Simulation summary

crystal; space group; functional; remark; result
Si2CGe; P63mc, hexagonal; r2SCAN meta-GGA; -; volume 15 Å³/atom
Sr3Y4O9; R3, rhombohedral; GGA-PBEsol; doubtful; hole effective mass m_h* harmonically averaged over directions 1.721 m0
Ca2Hg2SiGe; P-6m2; MS0; -; D(E) averaged from about 0.2 eV below to about 0.2 eV above E_F 0.249 states/eV per atom
Ag8SF6; R-3; GGA-PBEsol; doubtful: the gap is so narrow that the bands may be crossed or inverted; calculated energy gap 0.1 eV